formula; symmetry; method; electron mass within layers [m_e]; electron density of states mass [m_e]; effective density of conduction states at 300 K [per cm³]; distance to the next conduction band [eV]; hole mass [m_e]; hole mass within layers [m_e]
triclinic C24H16Cl2Cu2N2O2; P-1; r2SCAN+rVV10; 6.9; 5.1; 2.9e+20; 0.96; 9.4; 6.3